According to r2SCAN+rVV10, a surface O atom (bonded to 2 H and 2 La; donating an H bond to F, donating an H bond to O; 0.2 Å above the adsorbate-free surface's top heavy atom) beside the adsorbed product of the step O-H* + WF6 → O-WF5* + HF on hydroxylated hexagonal La₂O₃(0001) (10.0 OH/nm²) (coverage 0.83 × 10¹⁴ cm⁻²) (remark: one of several forms of this termination; the surface is metastable, as it has a lower form; the product may have lower forms) has a shortest O-H bond distance of 0.99 Å, a max. O-H bond distance of 1.00 Å, a shortest O-La bond distance of 2.58 Å, a max. O-La bond distance of 2.72 Å, a donated H-bond length (H···O) of 1.62 Å and a donated H-bond length (H···F) of 1.58 Å.